First-principles data

Ti2VO6 (C2/m) by HSE06 => calculated Eg^dir 2.73 eV
Na12Nb4O15(O2) (Cm), (010) surface by r²SCAN => surface formation energy 0.89 J m⁻²